Computed values

| formula | system | method | remark | result |
|---|---|---|---|---|
| breakdown of Ti(HBr)(NH$_{2}$)Br already adsorbed on N/Ti-terminated TiN(100) into Ti(NH$_{2}$)Br* and HBr* | - | harmonic transition-state theory on RPBE//rev-vdW-DF2 | freeing the products takes more than this barrier; a reactant or product has no intact minimum | log10 of the forward rate constant in s⁻¹ (200 °C) 12.1; log10 of the forward rate constant in s⁻¹ (300 °C) 12.3; log10 of the forward rate constant in s⁻¹ (400 °C) 12.4 |
| bare Mo(110) slab | reaction MoOF4 → MoOF3* + F* at a full inhibitor layer of butanethiol (bound by BuSH → C4H9S* + ½ H2; 5.9 per nm²), less one molecule per cell,, 1.54 nm² cell | rev-vdW-DF2//r2SCAN+rVV10 | not checked against measurements; the inhibitors move aside, over an unknown barrier | reaction energy (from the separated reactants to the adsorbed products) -2.38 eV |
| MnCl2(10-14) | reaction Mn* + 2 Cl* + 2 Hacac(g) → Mn vacancy + Mn(acac)2(g) + 2 HCl(g) at a top Mn atom (originally bonded to 5 Cl), 1.58 nm² cell | RPBE//r2SCAN+rVV10 | r2SCAN+rVV10 missed its lab check on which materials etch | overall reaction energy per atom removed 1.29 eV |
| magnesium replacing one host atom in the outermost plane of the tungsten (110) surface | - | rev-vdW-DF2 | this method missed its lab check on pure metals | substitution energy (Mg taken from solid Mg, W returned to solid W) -0.26 eV; segregation energy (from the like site 4.4 Å deep, negative if this site is favored) -1.45 eV |